Calculated properties

r2SCAN-D4//ωB97X-D3(BJ) predicts that the gas-phase dissociative ionization e⁻ + Si(OH)(OtBu) → Si(OH)⁺ + OtBu + 2 e⁻ (remark: not checked against measurements) has a thermochemical threshold at 0 K of 11.43 eV.